DFT results

monoclinic Ga₂Se₃ by r2SCAN meta-GGA -> E_f -0.7 eV atom⁻¹ [experimental value: Ga2Se3 (phase not stated): formation enthalpy = -406 kJ/mol]